Q: What does HSE06 give for titanium at the tungsten position (site 2 of 2) in Ta5W2CN6 (#156) (25% Ti)?
A: The near-Fermi-level density of states (DOS, window half-width ≈ 0.4 eV) is 0.239 states/eV per atom.

Task: estimate the r²SCAN result for Y3AsSb2 (Fmmm).
Answer: near-Fermi-level density of states (DOS, window half-width ≈ 0.4 eV) 0.101 states/eV per atom, arithmetic mean of the Voigt and Reuss shear moduli 44.48 GPa, Hill-averaged Young's modulus 109.7 GPa, Hill-averaged Poisson ratio 0.233, polycrystalline P-wave velocity 4.713 km/s and transverse sound velocity v_t of the polycrystalline aggregate 2.782 km/s

Task: estimate the r²SCAN+SOC result for the (11-20) surface of Ag2PdSn (P-6m2) (9.0 Å film).
Answer: near-Fermi-level density of states (DOS, window half-width ≈ 0.2 eV) 0.474 states/eV per atom

Task: estimate the HSEsol result for carbon at the silicon position in Ge5Si (#157) (1 in 6).
Answer: theoretical largest eigenvalue gap in the neighborhood of the Fermi level 0.332 eV and theoretical highest occupied to lowest unoccupied eigenvalue gap 0.332 eV

Task: estimate the MS1 result for a (110) slab of BaSrPdAg (#216) (8.1 Å film) (remark: doubtful: it includes the strain energy of another functional's geometry).
Answer: surface energy 0.46 J/m^2

Q: What does r²SCAN give for a (001) slab of BeTlBr3 (#12) (5.4 Å film)?
A: The ionization potential (IP) is 6.92 eV.

Q: What does r²SCAN give for CsBrCl2 (#194)?
A: The atomic volume is 51.2 Å^3/atom.

Task: estimate the LDA result for a sheet of NiO2 (R-3m) (4 layers).
Answer: ionization potential (IP) 8.18 eV

Q: What does r²SCAN give for Ta3Nb3W2C4 (P3m1)?
A: The lattice constant a is 3.106 Å and the length of lattice vector c is 19.47 Å.

Q: What does AM05 give for an ultrathin sheet of ordered In0.75Ga0.25Te0.125Se0.875 (remark: doubtful)?
A: The ionization potential (IP) is 5.60 eV.

Task: estimate the r²SCAN+SOC result for Pb substituting for In in In2GaBSb4 (Pmm2) (1 in 8) (remark: doubtful: it includes the strain energy of another functional's geometry).
Answer: substitution energy E_sub 1.16 eV

Q: What does PBEsol give for nitrogen at the carbon position (site 6 of 6) in Ta2NbSi3C6 (#156) (1 in 24)?
A: The substitution energy E_sub is -1.51 eV.

Task: estimate the HSE06 result for calcium at the molybdenum position in MoAs2 (#12) (1 in 12).
Answer: near-Fermi-level density of states (DOS, window half-width ≈ 0.4 eV) 0.221 states/eV per atom

Task: estimate the PBEsol result for a (11-20) slab of RaSnF6 (#148) (3.8 Å film).
Answer: ionization potential (IP) 8.94 eV

Q: What does HISS give for a (100) slab of Mo4Cr3 (#139) (6.0 Å film)?
A: The workfunction is 3.69 eV.

Task: estimate the HSE06 result for a (110) slab of Cs2RuCl6 (#225) (10.7 Å film).
Answer: maximum local spin moment 1.556 Bohr magnetons

Q: What does PBEsol give for a (100) slab of ordered In0.2Ga0.8As0.4Sb0.6 (#119) (4.3 Å film)?
A: The ionization potential (IP) is 4.63 eV.

Q: What does SevenNet-0 (machine-learned potential) give for Co3Ni2 (R-3m)?
A: The atomic volume is 10.9 Å^3/atom.

Task: estimate the rVV10 result for Hf2ZrS4Te2 (#12).
Answer: atomic volume 26.4 Å^3/atom

Q: What does r²SCAN give for Y4InSe3 (#139)?
A: The bulk modulus K is 71 GPa.

Q: What does HSE06 give for a neutral silicon-site vacancy (6-fold site) in Hf2Ni2Si3 (#11) (28-atom cell, from the pure elements) (remark: doubtful: it includes the strain energy of another functional's geometry)?
A: The ΔE_f is 3.43 eV.

Q: What does r²SCAN give for oxygen at the fluorine position in BaRhF6 (#166) (16.7% O)?
A: The lattice constant a is 7.508 Å, the length of lattice vector c is 7.223 Å, the average distance from the dopant site to its nearest neighbor is 1.736 Å and the volume change per atom is 0.527 %.

Q: What does HSE06 give for mercury at the gallium position (next to 4 As) in ordered In0.5Ga0.5As0.75Sb0.25 (#25) (1 in 8)?
A: The substitution energy E_sub is 1.36 eV.

Q: What does MACE-MPA-0 (machine-learned potential) give for a neutral Ge-on-Ti antisite (14-fold site) in Ti5Ge2Si (Fmmm) (32-atom cell, from the pure elements)?
A: The ΔE_f is 1.64 eV.